1. Cl₆MnSnTl₂ [R3̄], (101̄0) facet, film thickness 8.6 Å: PBEsol (remark: not the ground state) average nearest-neighbor distance 2.537 angstrom, geometric slab thickness excluding atomic radii 8.355 angstrom, shortest interatomic distance 2.291 angstrom
2. Hf₃N₄ [C2/m], (001) facet, film thickness 10.8 Å: HSE06 average nearest-neighbor distance 2.085 angstrom, geometric slab thickness excluding atomic radii 9.031 angstrom, shortest interatomic distance 2.017 angstrom
3. Ag₂Au₃Ba₃ [Cmcm], (010) facet, film thickness 11.6 Å: r2SCAN average nearest-neighbor distance 2.998 angstrom, geometric slab thickness excluding atomic radii 9.274 angstrom, shortest interatomic distance 2.770 angstrom
4. PbSnTe₂, slab cut parallel to the (112̄0) plane, film thickness ~9 Å, {110}-oriented with respect to the parent cubic axes, Se in place of the outermost Te: PBEsol average nearest-neighbor distance 2.886 angstrom, distance between the outermost atomic planes 6.397 angstrom, first-neighbor distance from a substitutional site to the film's host atoms 2.718 angstrom
5. GeLa₃N [P4/mbm], (100) facet, film thickness 10.5 Å: r2SCAN average nearest-neighbor distance 2.588 angstrom, geometric slab thickness excluding atomic radii 9.613 angstrom, shortest interatomic distance 2.196 angstrom
6. FeGa₆Y₂ [Fm3̄m], (111) facet, film thickness 14.8 Å: PBEsol average nearest-neighbor distance 2.538 angstrom, geometric slab thickness excluding atomic radii 12.91 angstrom, shortest interatomic distance 2.393 angstrom
7. In₂P₄Sr₃ [Pnnm], (001) facet, film thickness 8.6 Å: HSE06 average nearest-neighbor distance 2.692 angstrom, geometric slab thickness excluding atomic radii 6.815 angstrom, shortest interatomic distance 2.500 angstrom
8. Ag₆Au₈Pt [R3̄], (101̄1) facet, film thickness 11.7 Å: r2SCAN average nearest-neighbor distance 2.752 angstrom, geometric slab thickness excluding atomic radii 10.94 angstrom, shortest interatomic distance 2.703 angstrom
9. Ag₅Al₂ [R3̄m], (101̄1) facet, film thickness 10.0 Å: r2SCAN average nearest-neighbor distance 2.736 angstrom, shortest interatomic distance 2.660 angstrom
10. Al₃Ni₇ [C2/m], (010) facet, film thickness 3.6 Å: r2SCAN average nearest-neighbor distance 2.353 angstrom, geometric slab thickness excluding atomic radii 2.138 angstrom, shortest interatomic distance 2.317 angstrom
11. AgW [Cmme], (010) facet, film thickness 8.9 Å: r2SCAN average nearest-neighbor distance 2.712 angstrom, geometric slab thickness excluding atomic radii 7.072 angstrom, shortest interatomic distance 2.529 angstrom
12. ClIPb [P4/nmm], (100) facet, film thickness 11.8 Å: r2SCAN average nearest-neighbor distance 3.012 angstrom, geometric slab thickness excluding atomic radii 11.05 angstrom, shortest interatomic distance 2.761 angstrom